DFT results

Q: What does DFT (r2SCAN) give for BiGaO3 [P1]?
A: The D_calc is 8.32 g/cm^3 and the E_coh is 4.40 eV atom⁻¹.

Task: estimate the r2SCAN+U result for Fe6InRh5O18 [P3].
Answer: D_calc 6.56 g/cm^3 and energy above the lowest-energy combination of other phases 20 meV per atom